First-principles data

Within PBEsol, CaMg2P2O8 in R3m (remark: doubtful: the cell and its end members may not have kept one structure) is found to have an energy of mixing from Ca3P2O8 and Mg3P2O8 in the R-3m structure of 44.05 meV/atom.